Simulation summary

| Compound | Space group | System | Functional | Calculated band gap [eV] |
|---|---|---|---|---|
| NiPt₂CoGe₄ | Pm, No. 6 | uniaxially strained by +0.8% along [100] | LAK | 0.00 |